DFT results

Compound & Space group & Case & Functional & Remark & Result \\
\hline
hydroxylated monoclinic HfO2(-111), with 2.3 terminal OH and 2.3 bridging OH per nm² & - & band of the O-H stretch of hydrogen-bonded OH bonded to two Hf (2 modes per cell) at the reacting site before the step O-H* + HfCl4 → O-HfCl3* + HCl, 1.3 nm² cell & GGA-PBEsol & such values missed their lab check in r2SCAN+rVV10 & harmonic band position averaged over modes with intensities as weights 2686 cm^-1 \\
wurtzite AlN co-doped with Zn (6.25% of cation sites) and Mo (2.08% of cation sites) & - & unstressed, one Al$_{44}$Zn$_3$MoN$_{48}$ SQS, +P to −P along the lowest unconstrained path located, 48 f.u. switched & GGA-PBEsol & not checked against measurements & transition-state energy for polarization switching, relative to the initial polar state 79.8 meV per formula unit \\
surface step Al(CH$_3$)$_3$I* + TaI$_4$* → Al(CH$_3$)$_2$I* + Ta(CH$_3$)I$_4$* on the aluminum-terminated (110) face of Al$_3$Ta & - & - & harmonic transition-state theory on r²SCAN+rVV10//rev-vdW-DF2 & the same calculation in rev-vdW-DF2 missed its lab check on barriers; only an estimate, as no saddle converged; further bonds break past the saddle & log10 of the site-normalized forward rate constant in s⁻¹ at unit coverages, 200 °C -1.7; log10 of the site-normalized forward rate constant in s⁻¹ at unit coverages, 300 °C 0.6; log10 of the site-normalized forward rate constant in s⁻¹ at unit coverages, 400 °C 2.3; base-10 logarithm of the per-site reverse rate constant in s⁻¹ at 300 °C and unit coverages 3.4 \\
unsupported 2-cation-layer ZrO$_2$ (100) slab cleaved from the antipolar Pbca phase & - & indexing cell: 10.1 × 5.3 × 5.1 Å, adsorbates: none & HSE06 on r²SCAN+rVV10 geometries & this method missed its lab check; the k-mesh can miss a band edge & ionization energy (IE) from the bulk VBM to the mean vacuum level of the two faces 8.06 eV \\
cleavage of the MoCl$_2$Br–Cl bond in gas-phase MoCl$_3$Br & - & - & ωB97M-V//ωB97X-D3(BJ) & not checked against measurements & BDE at 0 K 3.32 eV \\
LiAl & Fd-3m & vacant Al site & PBEsol + transition-state theory with r²SCAN vibrations & the same calculation in r2SCAN missed its lab check on diffusion in compounds; its lowest form is Li vacancy plus Li on Al's site & log10 D$_d$ (D$_d$ in cm²/s, diffusivity of the defect itself, T = 300 °C) -12.5 \\
amorphous form of InGaZnO$_4$ & - & O atom (bonded to 1 In, 1 Ga and 2 Zn; 2.71 Å from the defect) at interstitial H (charge -1; as H on metal; nearest metals Zn at 1.7 Å, In at 1.9 Å, Zn at 2.7 Å, In at 2.9 Å and Ga at 3.3 Å) & r²SCAN & not checked against measurements; a learned potential made the glass; usually not the lowest form at this charge; includes a lasting rearrangement of the glass; without the cell's charged background, about 0.2 eV higher per unit of positive charge; with the core hole its sign may differ & O 1s binding energy shift in the initial-state approximation, relative to the O mean in the pristine film -0.04 eV; defect-induced initial-state shift in the O 1s binding energy of the same atom -0.06 eV \\
Ga$_2$(NiPr$_2$)$_2$H$_4$ as a crystalline solid & - & hypothetical molecular crystal, C2/c, primitive cell containing 2 f.u., structure prototype: the Al analog & r²SCAN-D4//rev-vdW-DF2 & the same calculation in rev-vdW-DF2 missed its lab check on differences between like compounds; melting and decomposition are ignored; this method overstates metal-organics' vapor pressures, on average over tenfold; a very soft mode may overstate the entropy and pressure & log₁₀(P$_{sat}$/Pa) at 25 °C -1.9; log₁₀(P$_{sat}$/Pa) at 100 °C 1.7; log₁₀(P$_{sat}$/Pa) at 150 °C 3.4; log₁₀(P$_{sat}$/Pa) at 200 °C 4.7; sublimation temperature at 1 Torr vapor pressure 384 K \\
Zr-doped BaTiO$_3$ perovskite (6 Zr replacing Ti per 8 f.u.) & - & single quasirandom configuration, fully relaxed at zero pressure & HSE06 on r²SCAN+rVV10 geometries & not checked against measurements & total energy relative to the perovskite end members (0.25 BaTiO$_3$ + 0.75 BaZrO$_3$) 23.4 meV per formula unit \\
polar orthorhombic (Pca21) ZrO2 with Al on 6.25% of the cation sites and Ta on 6.25% of the cation sites & - & stress-free, one quasi-random Zr28Al2Ta2O64 cell, uniform polarization reversal with the polar and spacer layers swapping roles & r²SCAN & the same calculation in r2SCAN+rVV10 missed its lab check; another path to the same state is lower; real films switch at far lower fields & E$_c$ (intrinsic, max. path slope, forward) 7.1 MV/cm; homogeneous-switching coercive field from the path's steepest slope, backward 6.5 MV/cm \\
a free-standing (001) film of 6 cation layers cut from tetragonal (P42/nmc) Hf0.5Zr0.5O2 & - & indexed on a 3.6 × 3.6 × 5.2 Å cell, Hf and Zr in alternate planes, with 2 × (O replaced by 2 F) on each face per 26 Å² cell & one-shot HSE06 on r²SCAN+rVV10 orbitals and geometries & not checked against measurements; the film left that phase as it relaxed, and what it became depends on the search; the k-mesh can miss a band edge & IP (average of both sides) 9.36 eV; mean of the top- and bottom-surface EAs 3.34 eV; theoretical band-gap energy (counting any surface states) 6.01 eV \\
amorphous In-Zn-O with In:Zn = 2:1 & - & O atom (bonded to 3 In and 1 Zn; to 2 In and 2 Zn without the defect; 2.85 Å from the defect) at an O vacancy holding two H (charge 0; as two H on metals; the missing O was bonded to 2 In and 2 Zn; nearest metals In at 2.1 Å, Zn at 2.2 Å, Zn at 2.3 Å, In at 2.3 Å and Zn at 3.3 Å) & LAK on r²SCAN geometries & such values missed their lab check; a learned potential made the glass & C_Q (e²qQ/h) of ¹⁷O 2.94 MHz \\
dimerized Si(100)-(2×1) surface saturated with one H atom per dimer atom & - & MoCl5 adsorbed on a full inhibitor layer of butylphosphonic acid (bound by BuPO3H2 + H* → PC4H10O3* + H2; 5.1 per nm²), 1.18 nm² surface unit cell, gas-phase pressure of 10 Pa & transition-state theory on optB88-vdW//r²SCAN+rVV10 & not checked against measurements; with estimated vibrations & base-10 logarithm of the equilibrium fractional coverage of the intact adsorbate at 400 °C, without reactions -6.6 \\
amorphous In-Ga-Zn-O (In:Ga:Zn = 3:2:1) & - & Ga atom (bonded to 4 O; 2.61 Å from the defect) at an O vacancy (charge 0; the missing O was bonded to 2 In and 1 Ga; nearest metals In at 1.8 Å, In at 2.3 Å, Ga at 2.6 Å, Ga at 3.0 Å and Ga at 3.3 Å) & r²SCAN & not checked against measurements; a learned potential made the glass; it may ionize in a larger cell; with the core hole its sign may differ & Ga 1s binding energy shift in the initial-state approximation, relative to the Ga mean in the pristine film 0.28 eV; defect-induced initial-state shift in the Ga 1s binding energy of the same atom 0.38 eV \\
gas-phase dipolar dissociation e⁻ + SbS → Sb⁺ + S⁻ + e⁻ & - & - & PBE0-D3(BJ)//ωB97X-D3(BJ) & not checked against measurements; an atom's spin-orbit lowering may be too small & thermochemical threshold at 0 K 10.32 eV \\
the reaction Ti(N(CH3)2)2Cl* + AlH(CH3)2Cl* → Ti(N(CH3)2)2(CH3)Cl* + AlH(CH3)Cl* on Al-terminated Al3Ti(110) & - & - & RPBE//rev-vdW-DF2 & this method puts whole depositions too far uphill & reaction energy E$_{rxn}$, non-interacting separate adsorbates 0.18 eV \\